Relaxed structures from a DFT study of these cases:
- an N vacancy with added 2 H near the interface of Si3N4 on the polar faces of Al0.25Ga0.75N
- an N vacancy near the interface of Si3N4 on the polar faces of Al0.25Ga0.75N

They can include metastable forms and reference structures, such as a clean host or a free molecule. Learned potentials proposed many of the starting structures, and made any amorphous part.

A periodic cell (Al20Ga55H23N145Si50, charge +3), relaxed in r2SCAN:
293
Lattice="11.4786 0 0 -0.4415 11.4701 0 -0.3003 -0.2072 23.7841" pbc="T T T"
H 7.279 10.302 0.028
N 10.195 1.201 0.475
N 0.041 6.633 0.544
N 9.174 4.409 0.685
N 6.99 1.981 0.792
N 3.831 2.716 0.837
N 0.748 3.524 0.84
N 6.09 5.028 0.773
N 2.127 8.899 0.842
N 10.563 9.679 0.824
N 4.303 11.081 0.78
N 8.305 7.37 0.931
N 5.247 8.044 0.919
N 1.636 0.418 0.955
N 3.101 5.806 0.965
N 7.468 10.42 1.014
Ga 8.744 2.497 1.231
Al 0.404 1.681 1.347
Ga 10.14 7.857 1.328
Al 9.251 10.969 1.306
Ga 6.536 0.276 1.414
Ga 3.361 0.895 1.432
Ga 5.686 3.189 1.391
Ga 10.952 4.874 1.396
Ga 7.835 5.57 1.445
Al 4.766 6.271 1.448
Ga 1.79 7.052 1.367
Al 0.84 10.187 1.407
Ga 2.576 4.095 1.452
Ga 6.988 8.631 1.548
Ga 3.902 9.332 1.492
N 9.231 10.937 3.236
N 0.359 1.757 3.271
N 8.793 2.514 3.253
N 10.969 4.847 3.317
N 10.103 7.842 3.304
N 0.861 10.076 3.327
N 6.53 0.205 3.373
N 3.494 0.954 3.386
N 5.663 3.321 3.36
N 2.578 4.054 3.407
N 7.829 5.548 3.383
N 4.829 6.33 3.38
N 1.736 7.114 3.379
N 3.899 9.321 3.426
N 6.954 8.611 3.469
Ga 1.686 0.447 3.897
Ga 10.102 1.243 3.926
Ga 7 2.013 3.909
Ga 9.209 4.281 3.934
Al 3.044 5.828 3.903
Ga 10.551 9.651 3.916
Ga 3.904 2.753 3.973
Ga 0.809 3.517 3.951
Al 6.087 5.054 3.963
Ga -0.028 6.609 3.979
Ga 8.337 7.342 3.969
Al 5.215 8.078 4.004
Al 2.139 8.857 3.986
Ga 7.46 10.439 3.951
Ga 4.346 11.144 4.02
N 3.003 5.844 5.85
N 1.698 0.461 5.889
N 10.106 1.226 5.893
N 6.994 1.956 5.899
N 3.898 2.75 5.929
N 0.782 3.544 5.921
N 9.262 4.295 5.906
N 6.108 5.039 5.865
N 8.34 7.358 5.949
N 5.193 8.129 5.903
N 2.167 8.854 5.901
N 10.542 9.65 5.891
N 7.429 10.458 5.925
N -0.026 6.561 5.955
N 4.374 11.13 5.987
Ga 7.876 5.532 6.448
Al 6.549 0.216 6.51
Ga 3.457 0.964 6.54
Ga 0.394 1.738 6.538
Ga 8.767 2.489 6.488
Ga 5.67 3.246 6.508
Ga 2.575 4.049 6.5
Al 10.995 4.798 6.504
Ga 4.773 6.316 6.494
Al 1.731 7.097 6.474
Ga 10.136 7.877 6.501
Ga 6.968 8.659 6.457
Al 3.891 9.373 6.507
Ga 0.841 10.152 6.527
Ga 9.22 10.921 6.52
N 6.548 0.208 8.431
N 8.767 2.498 8.448
N 11.008 4.794 8.417
N 7.836 5.542 8.441
N 1.733 7.098 8.383
N 3.926 9.331 8.412
N 3.432 1.001 8.522
N 0.428 1.702 8.529
N 5.64 3.276 8.486
N 2.622 4.01 8.483
N 4.835 6.313 8.48
N 10.099 7.909 8.524
N 6.95 8.626 8.47
N 0.85 10.193 8.522
N 9.222 10.918 8.489
Ga 8.307 7.349 8.769
Ga 9.229 4.292 8.985
Al 6.102 5.016 9.009
Ga -0.02 6.593 9.001
Al 5.212 8.088 8.993
Ga 4.316 11.14 9.039
Ga 10.103 1.239 9.091
Ga 6.99 1.993 9.062
Al 3.905 2.754 9.081
Ga 0.859 3.511 9.113
Ga 3.026 5.81 9.065
Ga 2.155 8.864 9.09
Ga 7.447 10.426 9.053
Al 1.731 0.459 9.151
Ga 10.569 9.719 9.167
N 9.221 4.329 10.923
N 6.147 4.994 10.922
N 0.014 6.642 10.941
H 8.136 7.248 10.912
N 5.211 8.079 10.904
N 10.082 1.301 11.045
N 7.055 1.971 11.049
N 3.913 2.774 10.998
N 2.998 5.843 11.047
N 7.472 10.393 11.034
N 4.279 11.044 10.994
N 1.714 0.474 11.093
N 0.835 3.507 11.131
N 2.179 8.808 11.075
N 10.582 9.808 11.208
Ga 10.994 4.86 11.528
Ga 7.871 5.527 11.528
Ga 4.804 6.256 11.492
Ga 6.471 0.174 11.584
Al 8.798 2.571 11.56
Ga 5.677 3.196 11.614
Ga 6.863 8.707 11.59
Al 3.911 9.278 11.582
Ga 3.503 0.978 11.697
Al 0.365 1.717 11.65
Al 1.719 7.068 11.679
Ga 10.448 8.02 11.71
Ga 2.616 4.052 11.783
Ga 9.145 11.061 11.797
Ga 1.017 10.176 11.886
H 0.227 1.506 13.222
H 3.793 1.13 13.283
N 6.104 -0.044 13.408
N 8.921 2.956 13.362
N 10.773 5.203 13.439
H 6.259 5.77 13.449
N 8.056 5.784 13.43
N 6.969 8.242 13.399
N 5.231 6.014 13.456
N 1.368 7.161 13.536
N 9.985 7.803 13.479
N 4.039 8.633 13.535
N 5.575 3.119 13.71
N 2.947 4.353 13.661
N 9.035 -0.006 13.796
N 1.584 9.844 13.813
H 6.55 3.34 13.949
H -0.053 4.519 13.88
Si 9.141 4.562 13.919
H 4.243 9.568 13.938
Si 8.396 7.433 14.004
Si -0.212 6.807 14.146
Si 5.47 7.671 14.075
H 0.437 2.658 14.291
Si 4.535 4.541 14.266
Si 2.347 8.345 14.341
Si 5.574 1.294 14.429
H 9.343 10.99 14.368
Si 6.968 11.188 14.491
Si 8.831 1.732 14.556
N 0.53 3.421 14.975
N 7.247 1.384 15.109
Si 2.148 3.925 15.131
Si 0.891 10.623 15.11
N 1.514 0.826 15.357
N 10.663 10.657 15.515
N 9.177 4.342 15.581
N 4.642 0.459 15.75
N 10.087 1.852 15.745
N 3.369 2.76 15.675
N 8.453 7.855 15.692
N 5.681 7.667 15.752
N 6.586 10.17 15.775
N -0.398 6.791 15.867
Si 10.597 3.472 16.025
N 4.721 4.838 15.954
N 2.8 8.046 15.998
Si -0.115 0.817 16.138
Si 3.01 1.196 16.129
H 9.01 5.118 16.211
N 1.942 5.271 16.247
Si 7.036 8.598 16.32
N 1.273 10.024 16.735
Si 9.794 7.588 16.762
Si 4.356 7.934 16.765
Si 5.263 10.87 16.787
H 6.424 2.073 16.934
Si 4.53 3.342 16.858
Si 0.489 5.752 17.026
Si 3.433 5.398 17.07
Si -0.381 10.205 17.147
N 4.231 9.581 17.372
N 11.058 4.216 17.459
Si 2.492 9.178 17.469
N 5.683 2.357 17.577
H 6.804 6.046 17.693
N -0.158 0.323 17.848
N 2.583 1.371 17.77
N 10.281 8.923 17.782
N 9.385 6.432 17.936
N 6.838 0.12 18.024
N 3.474 4.003 18.047
N 4.056 6.705 17.951
N 7.078 8.767 18.013
H 2.043 0.623 18.181
N 0.593 6.759 18.438
H 8.701 2.147 18.585
Si 7.915 5.99 18.657
Si 7.363 10.367 18.745
Si 2.661 2.731 18.804
Si 10.049 3.886 18.917
Si 5.895 1.277 19.023
N 9.64 2.209 18.967
N 8.348 4.428 19.197
Si 10.556 6.514 19.232
N 2.097 8.854 19.186
Si 10.354 0.689 19.281
N 8.971 10.677 19.351
Si 10.098 9.3 19.5
Si 6.495 8.125 19.59
Si 4.271 6.279 19.693
N 4.968 -0.07 19.808
N 1.293 3.03 19.826
Si 1.595 7.273 19.802
N 10.927 4.979 19.927
N 3.824 2.293 19.961
N 5.416 4.902 20.014
N 2.556 5.864 20.119
N 7.491 6.861 20.107
N 4.884 7.927 20.125
N 6.4 2.477 20.231
N 9.886 7.774 20.166
N 6.634 9.756 20.177
Si 7.107 4.045 20.303
N 2.133 0.326 20.353
N -0.037 9.894 20.441
Si 1.708 10.071 20.438
Si 1.121 4.655 20.476
Si 4.891 3.37 20.616
Si 3.767 0.737 20.654
Si 4.771 9.737 20.666
Si 1.118 1.596 20.914
N 10.979 0.936 20.995
H -0.399 10.706 20.962
Si 8.689 7.376 21.333
N 0.695 7.373 21.41
H 0.153 8.236 21.371
N 3.127 9.883 21.53
Si 7.253 10.098 21.78
N 8.359 0.287 22.012
N 7.343 4.325 22.039
N 0.771 4.833 22.186
N 9.544 6.033 22.219
N 8.2 8.75 22.182
H 7.552 0.838 22.328
N 4.064 0.944 22.331
N 4.5 3.65 22.269
N 5.521 10.147 22.265
Si 9.799 1.259 22.374
N 1.661 2.296 22.398
N 10.103 3.038 22.378
H 5.465 6.145 22.398
Si -0.166 6.245 22.504
Si 8.954 4.407 22.691
Si 5.759 4.755 22.8
Si 4.042 10.83 22.814
Si 3.417 2.415 22.9
Si 0.365 3.352 22.899
H 1.904 8.673 23.604
H 10.212 9.448 23.583
H 7.944 7.321 23.703
H 4.98 7.897 23.682

A periodic cell (Al20Ga55H23N145Si50, net moment 1 μB), relaxed in r2SCAN:
293
Lattice="11.4786 0 0 -0.4415 11.4701 0 -0.3003 -0.2072 23.7841" pbc="T T T"
H 7.296 10.292 0.015
N 10.196 1.188 0.469
N 0.039 6.623 0.536
N 9.17 4.399 0.675
N 6.988 1.963 0.77
N 3.827 2.704 0.831
N 0.747 3.513 0.833
N 6.087 5.015 0.765
N 2.124 8.887 0.839
N 10.562 9.669 0.818
N 4.3 11.069 0.775
N 1.634 0.403 0.936
N 3.098 5.795 0.933
N 8.302 7.359 0.915
N 5.242 8.032 0.903
N 7.471 10.408 1.002
Ga 8.739 2.483 1.236
Al 0.405 1.667 1.349
Ga 10.138 7.847 1.333
Al 9.251 10.954 1.317
Ga 6.538 0.261 1.419
Ga 3.356 0.882 1.435
Ga 5.687 3.172 1.389
Ga 10.95 4.863 1.396
Ga 7.833 5.561 1.443
Al 4.759 6.26 1.445
Ga 1.789 7.038 1.374
Al 0.838 10.176 1.413
Ga 2.577 4.089 1.453
Ga 6.985 8.618 1.542
Ga 3.901 9.318 1.496
N 8.793 2.491 3.239
N 9.23 10.915 3.234
N 0.36 1.739 3.264
N 5.662 3.298 3.343
N 10.969 4.833 3.305
N 10.103 7.826 3.289
N 0.86 10.059 3.323
N 6.532 0.182 3.366
N 3.491 0.936 3.379
N 2.577 4.043 3.397
N 7.825 5.527 3.362
N 4.822 6.316 3.364
N 1.734 7.098 3.369
N 6.95 8.593 3.446
N 3.9 9.302 3.42
Ga 1.684 0.427 3.92
Ga 10.101 1.22 3.937
Ga 6.999 1.991 3.921
Ga 9.208 4.263 3.935
Al 3.041 5.815 3.924
Ga 10.549 9.626 3.941
Ga 3.901 2.736 3.98
Ga 0.807 3.502 3.961
Al 6.082 5.036 3.957
Ga -0.035 6.597 3.997
Ga 8.334 7.325 3.976
Al 5.223 8.062 4.02
Al 2.139 8.84 3.998
Ga 7.458 10.408 3.979
Ga 4.346 11.126 4.031
N 6.093 5.014 5.834
N 2.998 5.829 5.847
N 1.695 0.437 5.891
N 10.106 1.197 5.888
N 6.992 1.928 5.888
N 3.893 2.729 5.919
N 0.783 3.523 5.915
N 9.269 4.264 5.876
N -0.032 6.545 5.949
N 8.339 7.326 5.906
N 5.209 8.111 5.903
N 2.172 8.835 5.899
N 10.539 9.617 5.895
N 7.429 10.417 5.934
N 4.373 11.109 5.981
Al 6.554 0.183 6.528
Ga 8.767 2.469 6.496
Ga 5.671 3.23 6.515
Ga 2.575 4.035 6.52
Al 10.991 4.784 6.512
Ga 7.873 5.514 6.456
Ga 4.778 6.3 6.512
Al 1.723 7.081 6.496
Ga 7.002 8.597 6.548
Al 3.904 9.345 6.527
Ga 3.456 0.943 6.558
Ga 0.39 1.718 6.556
Ga 10.094 7.843 6.571
Ga 0.835 10.122 6.556
Ga 9.219 10.889 6.551
N 6.545 0.182 8.428
N 8.767 2.451 8.434
N 11.008 4.777 8.406
N 7.812 5.436 8.352
N 1.736 7.087 8.385
N 3.939 9.311 8.417
N 3.427 0.983 8.521
N 0.428 1.686 8.529
N 5.623 3.237 8.469
N 2.621 3.997 8.483
N 4.835 6.296 8.469
N 10.071 7.876 8.527
N 6.991 8.561 8.508
N 0.856 10.177 8.53
N 9.226 10.889 8.502
Ga 9.216 4.259 8.98
Al 6.097 4.983 9.009
Ga -0.034 6.595 9.031
Al 5.239 8.067 9.044
Ga 10.099 1.21 9.109
Ga 6.986 1.969 9.075
Al 3.9 2.738 9.095
Ga 0.852 3.506 9.124
Ga 3.033 5.807 9.094
Ga 2.167 8.847 9.12
Ga 7.441 10.377 9.093
Ga 4.318 11.119 9.059
Al 1.729 0.444 9.173
Ga 8.299 7.197 9.189
Ga 10.569 9.673 9.208
N 9.229 4.28 10.911
N 6.134 4.971 10.907
N 5.178 8.097 10.928
N 7.039 1.986 11.049
N 3.912 2.773 11.001
N 0.055 6.647 10.953
N 7.418 10.471 11.043
N 4.263 11.06 11.006
N 1.726 0.496 11.107
N 10.08 1.305 11.053
N 0.835 3.507 11.129
N 3.009 5.848 11.051
N 2.189 8.822 11.094
Ga 7.936 5.783 11.184
N 10.652 9.851 11.231
H 8.629 8.327 11.329
Al 8.784 2.58 11.548
Ga 10.978 4.883 11.474
Ga 4.843 6.265 11.538
Ga 6.975 8.618 11.548
Ga 6.464 0.187 11.584
Al 0.36 1.723 11.649
Ga 5.686 3.239 11.608
Ga 10.215 7.983 11.597
Al 3.927 9.284 11.611
Ga 3.507 0.994 11.695
Al 1.719 7.077 11.687
Ga 9.14 11.032 11.74
Ga 2.618 4.069 11.771
Ga 0.991 10.167 11.878
H 0.224 1.542 13.229
H 3.85 1.176 13.308
N 6.068 -0.027 13.411
N 8.898 2.967 13.363
N 10.761 5.242 13.411
N 8.096 5.865 13.367
H 7.096 5.677 13.538
N 5.138 6.082 13.462
N 10.034 7.857 13.504
N 6.966 8.327 13.473
N 1.407 7.16 13.563
N 4.051 8.683 13.572
N 5.561 3.147 13.713
N 2.954 4.318 13.656
N 8.997 0.019 13.804
H -0.066 4.556 13.84
N 1.588 9.854 13.834
Si 9.159 4.578 13.859
H 6.539 3.34 13.951
Si 8.434 7.57 13.99
H 4.267 9.619 13.959
Si -0.197 6.857 14.123
Si 5.48 7.642 14.058
Si 4.558 4.65 14.212
H 0.422 2.685 14.263
Si 2.377 8.362 14.335
Si 5.519 1.318 14.395
H 9.301 11.002 14.353
Si 8.793 1.735 14.548
Si 6.93 11.198 14.48
N 0.523 3.435 14.965
N 7.208 1.4 15.11
Si 2.156 3.92 15.108
Si 0.88 10.627 15.113
N 1.491 0.833 15.372
N 9.173 4.381 15.537
N 10.651 10.663 15.532
N 10.061 1.87 15.747
N 3.344 2.748 15.698
N 8.466 7.897 15.707
N 4.618 0.456 15.763
N 5.678 7.663 15.769
N 6.567 10.192 15.789
N 4.704 4.837 15.944
N -0.388 6.801 15.869
Si 10.581 3.491 15.99
N 2.793 8.057 16.023
Si -0.138 0.83 16.127
Si 2.993 1.188 16.14
H 9.043 5.18 16.144
N 1.94 5.26 16.25
Si 7.021 8.61 16.299
Si 4.521 3.343 16.831
Si 9.806 7.604 16.752
Si 4.358 7.938 16.765
N 1.272 10.05 16.756
Si 5.245 10.876 16.777
H 6.393 2.052 16.904
Si 0.488 5.757 17.006
Si 3.436 5.396 17.056
Si -0.381 10.223 17.154
N 11.032 4.222 17.442
N 4.231 9.585 17.397
Si 2.492 9.18 17.457
N 5.676 2.359 17.569
H 6.795 6.059 17.685
N 2.577 1.359 17.789
N 10.298 8.931 17.795
N -0.175 0.339 17.853
N 9.382 6.45 17.932
N 6.842 0.129 18.029
N 4.047 6.702 17.956
N 7.077 8.773 18.009
N 3.482 4.005 18.051
H 2.03 0.619 18.2
N 0.592 6.748 18.441
H 8.714 2.142 18.518
Si 7.912 6.002 18.64
Si 7.359 10.368 18.736
Si 2.657 2.737 18.793
Si 10.037 3.889 18.895
Si 5.903 1.282 19.006
N 9.617 2.212 18.981
N 8.335 4.436 19.181
Si 10.552 6.514 19.221
N 2.09 8.851 19.19
Si 10.342 0.695 19.279
N 8.966 10.676 19.361
Si 10.099 9.302 19.501
Si 6.49 8.13 19.575
Si 4.262 6.281 19.68
N 4.966 -0.057 19.808
N 1.277 3.029 19.814
Si 1.591 7.269 19.796
N 10.912 4.976 19.919
N 3.792 2.308 19.984
N 5.411 4.908 20.018
N 2.55 5.861 20.126
N 7.487 6.865 20.098
N 4.882 7.928 20.125
N 6.386 2.485 20.221
N 9.888 7.773 20.167
N 6.627 9.76 20.172
Si 7.096 4.053 20.289
N 2.129 0.32 20.36
Si 1.705 10.065 20.438
Si 1.106 4.653 20.465
N -0.041 9.892 20.457
Si 4.881 3.374 20.611
Si 3.762 0.744 20.651
Si 4.769 9.742 20.657
Si 1.114 1.597 20.904
N 10.975 0.937 20.993
H -0.4 10.708 20.97
Si 8.685 7.375 21.322
N 0.693 7.368 21.414
H 0.151 8.232 21.376
N 3.126 9.878 21.528
Si 7.249 10.099 21.771
N 8.355 0.286 22.012
N 7.341 4.322 22.028
N 0.759 4.826 22.177
N 9.538 6.029 22.212
N 8.197 8.751 22.17
N 4.062 0.939 22.329
N 4.5 3.646 22.268
N 5.52 10.148 22.258
H 7.555 0.827 22.365
Si 9.797 1.253 22.376
N 1.659 2.296 22.388
N 10.1 3.033 22.375
H 5.467 6.138 22.396
Si -0.171 6.241 22.503
Si 8.95 4.401 22.686
Si 5.758 4.747 22.798
Si 4.04 10.825 22.812
Si 3.414 2.41 22.896
Si 0.362 3.346 22.895
H 1.9 8.661 23.602
H 10.211 9.441 23.577
H 7.945 7.308 23.688
H 4.971 7.885 23.667

A periodic cell (Al20Ga55H23N145Si50, net moment 1 μB), relaxed in r2SCAN:
293
Lattice="11.4786 0 0 -0.4415 11.4701 0 -0.3003 -0.2072 23.7841" pbc="T T T"
H 7.308 10.304 0.014
N 10.21 1.201 0.469
N 0.056 6.634 0.531
N 9.184 4.41 0.674
N 7.005 1.978 0.78
N 3.845 2.716 0.832
N 0.763 3.526 0.832
N 6.106 5.026 0.766
N 2.149 8.899 0.832
N 10.581 9.683 0.814
N 4.319 11.08 0.776
N 1.654 0.418 0.931
N 3.124 5.806 0.935
N 8.322 7.371 0.915
N 5.265 8.041 0.908
N 7.488 10.419 1
Ga 8.756 2.5 1.244
Al 0.423 1.679 1.346
Ga 10.158 7.859 1.329
Al 9.267 10.968 1.312
Ga 6.557 0.273 1.423
Ga 3.376 0.894 1.436
Ga 5.705 3.188 1.399
Ga 10.963 4.873 1.395
Ga 7.851 5.573 1.447
Ga 1.812 7.049 1.364
Al 0.862 10.189 1.403
Ga 2.595 4.101 1.453
Al 4.784 6.27 1.453
Ga 7.007 8.631 1.545
Ga 3.925 9.328 1.498
N 8.813 2.515 3.249
N 9.247 10.935 3.228
N 0.381 1.752 3.261
N 10.985 4.842 3.304
N 10.129 7.84 3.285
N 0.891 10.075 3.311
N 6.556 0.197 3.37
N 3.516 0.952 3.378
N 5.687 3.32 3.357
N 2.599 4.056 3.397
N 7.849 5.545 3.366
N 4.853 6.328 3.375
N 1.766 7.111 3.359
N 6.976 8.608 3.449
N 3.93 9.314 3.422
Ga 1.708 0.444 3.915
Ga 10.121 1.238 3.937
Ga 7.022 2.006 3.929
Al 3.07 5.828 3.922
Ga 10.576 9.651 3.919
Ga 3.925 2.753 3.983
Ga 0.828 3.515 3.959
Ga 9.223 4.287 3.956
Al 6.117 5.055 3.983
Ga -0.002 6.605 3.979
Ga 8.359 7.339 3.981
Al 5.253 8.075 4.029
Al 2.166 8.854 3.99
Ga 7.48 10.421 3.984
Ga 4.37 11.141 4.033
N 3.037 5.84 5.844
N 1.723 0.459 5.883
N 10.124 1.222 5.888
N 7.016 1.943 5.897
N 3.923 2.747 5.923
N 0.806 3.537 5.913
N 9.279 4.297 5.906
N 6.146 5.04 5.87
N 0.014 6.546 5.921
N 8.378 7.351 5.911
N 5.246 8.126 5.914
N 2.202 8.849 5.89
N 10.572 9.657 5.862
N 7.451 10.428 5.941
N 4.398 11.124 5.982
Al 6.578 0.197 6.534
Ga 8.787 2.491 6.506
Ga 5.7 3.249 6.524
Ga 2.6 4.05 6.519
Al 11.016 4.798 6.511
Ga 7.913 5.569 6.537
Ga 4.809 6.316 6.526
Al 1.76 7.091 6.483
Ga 10.16 7.87 6.507
Al 3.933 9.359 6.526
Ga 0.866 10.142 6.541
Ga 9.243 10.908 6.541
Ga 3.482 0.96 6.557
Ga 0.412 1.732 6.553
Ga 7.041 8.607 6.575
N 6.565 0.195 8.436
N 8.781 2.483 8.447
N 11.028 4.784 8.405
N 1.786 7.093 8.37
N 10.223 7.927 8.409
N 3.968 9.323 8.412
N 3.449 0.998 8.519
N 0.444 1.697 8.527
N 5.654 3.263 8.477
N 2.641 4.007 8.482
N 7.87 5.56 8.479
N 4.863 6.31 8.484
N 7.039 8.565 8.546
N 0.897 10.202 8.51
N 9.244 10.907 8.492
Ga 9.238 4.291 9.001
Al 6.127 5.012 9.035
Ga 0.021 6.602 9.005
Ga 10.114 1.225 9.107
Ga 7.002 1.981 9.083
Al 3.918 2.75 9.094
Ga 0.87 3.514 9.123
Ga 3.06 5.814 9.096
Al 5.266 8.081 9.055
Ga 2.189 8.857 9.104
Ga 7.464 10.388 9.096
Ga 4.332 11.128 9.06
Al 1.747 0.456 9.168
Ga 10.611 9.696 9.171
Ga 8.523 7.369 9.267
N 9.231 4.248 10.936
N 6.075 4.913 10.927
N 0.023 6.635 10.925
N 5.141 8.115 10.933
N 3.882 2.746 10.999
N 4.252 11.057 11.006
N 1.697 0.464 11.103
N 10.08 1.285 11.055
N 7.036 1.97 11.062
N 0.829 3.497 11.127
N 2.991 5.849 11.05
N 2.163 8.819 11.076
N 7.422 10.454 11.053
H 7.28 7.08 11.235
N 10.593 9.781 11.194
Ga 7.863 5.567 11.354
Ga 9.964 7.898 11.388
Ga 10.984 4.881 11.477
Ga 4.82 6.272 11.543
Ga 6.451 0.175 11.589
Al 0.359 1.712 11.649
Al 8.785 2.541 11.571
Ga 5.644 3.187 11.619
Ga 6.936 8.656 11.582
Al 3.889 9.285 11.609
Ga 3.473 0.968 11.702
Al 1.675 7.08 11.662
Ga 9.151 11.003 11.73
Ga 2.608 4.067 11.766
Ga 0.927 10.118 11.86
H 0.222 1.543 13.23
H 3.806 1.151 13.305
N 6.059 -0.029 13.417
N 8.892 2.948 13.382
N 10.732 5.229 13.411
N 9.942 7.812 13.369
N 8.042 5.806 13.462
N 5.117 6.083 13.465
N 1.366 7.16 13.539
N 6.937 8.344 13.494
N 4.019 8.677 13.571
N 5.546 3.13 13.719
N 2.944 4.311 13.651
H 7.055 5.614 13.687
N 8.991 0.007 13.814
N 1.557 9.84 13.824
H 6.528 3.322 13.944
Si 9.151 4.549 13.906
H -0.08 4.562 13.85
Si 8.392 7.554 13.984
H 4.226 9.612 13.964
Si -0.255 6.873 14.057
Si 5.451 7.644 14.061
Si 4.543 4.646 14.211
H 0.414 2.68 14.26
Si 2.343 8.348 14.327
Si 5.523 1.312 14.412
H 9.293 10.984 14.36
Si 6.923 11.186 14.482
Si 8.792 1.715 14.566
N 0.516 3.429 14.963
N 7.204 1.388 15.122
Si 2.147 3.918 15.104
Si 0.874 10.622 15.108
N 1.488 0.828 15.37
N 10.646 10.657 15.532
N 9.172 4.352 15.576
N 3.334 2.748 15.698
N 8.459 7.909 15.694
N 4.611 0.457 15.768
N 10.062 1.857 15.758
N -0.414 6.823 15.825
N 5.666 7.659 15.77
N 6.553 10.19 15.794
N 4.696 4.837 15.941
Si 10.59 3.476 16.007
N 2.779 8.054 16.016
Si -0.136 0.821 16.129
Si 2.986 1.188 16.142
H 9.051 5.16 16.174
N 1.933 5.269 16.234
Si 7.01 8.61 16.296
Si 9.794 7.613 16.739
Si 4.512 3.344 16.831
Si 4.344 7.937 16.761
N 1.269 10.05 16.752
Si 5.238 10.875 16.782
H 6.389 2.059 16.905
Si 0.479 5.779 16.974
Si 3.424 5.398 17.051
Si -0.382 10.219 17.154
N 11.047 4.232 17.442
N 4.222 9.582 17.394
Si 2.485 9.18 17.454
N 5.67 2.364 17.569
H 6.794 6.059 17.683
N 2.572 1.361 17.791
N 10.287 8.933 17.791
N -0.17 0.335 17.855
N 9.38 6.452 17.919
N 6.838 0.13 18.029
N 3.471 4.008 18.047
N 4.036 6.703 17.952
N 7.075 8.774 18.006
H 2.024 0.621 18.202
N 0.589 6.764 18.416
H 8.722 2.153 18.522
Si 7.914 6.005 18.637
Si 7.358 10.37 18.733
Si 2.653 2.739 18.794
Si 10.048 3.899 18.893
Si 5.902 1.286 19.005
N 9.63 2.22 18.976
N 8.342 4.441 19.18
Si 10.554 6.524 19.206
N 2.089 8.857 19.187
Si 10.346 0.698 19.278
N 8.964 10.683 19.36
Si 10.097 9.307 19.497
Si 6.491 8.132 19.572
Si 4.26 6.284 19.674
N 4.967 -0.052 19.807
N 1.276 3.033 19.816
Si 1.588 7.274 19.782
N 10.919 4.991 19.913
N 3.793 2.314 19.983
N 5.412 4.913 20.011
N 2.546 5.865 20.116
N 7.49 6.868 20.095
N 4.882 7.93 20.12
N 6.389 2.49 20.218
N 9.889 7.777 20.159
N 6.629 9.762 20.17
Si 7.102 4.057 20.287
N 2.131 0.325 20.364
Si 1.706 10.069 20.439
Si 1.11 4.661 20.46
N -0.041 9.897 20.453
Si 4.884 3.381 20.608
Si 3.764 0.75 20.652
Si 4.771 9.746 20.656
Si 1.118 1.603 20.908
N 10.978 0.942 20.994
H -0.4 10.714 20.965
Si 8.69 7.378 21.318
N 0.695 7.375 21.402
H 0.152 8.238 21.365
N 3.13 9.884 21.529
Si 7.254 10.102 21.768
N 8.362 0.291 22.015
N 7.349 4.327 22.026
N 0.767 4.835 22.172
N 9.545 6.037 22.21
N 8.203 8.755 22.165
N 4.069 0.946 22.329
N 4.51 3.653 22.267
N 5.525 10.152 22.256
H 7.562 0.83 22.37
Si 9.805 1.261 22.377
N 1.669 2.304 22.389
N 10.11 3.041 22.374
H 5.474 6.143 22.394
Si -0.164 6.249 22.497
Si 8.96 4.409 22.684
Si 5.769 4.753 22.799
Si 4.049 10.832 22.813
Si 3.426 2.418 22.898
Si 0.372 3.356 22.894
H 1.931 8.675 23.594
H 10.23 9.455 23.574
H 7.961 7.317 23.689
H 4.994 7.892 23.672
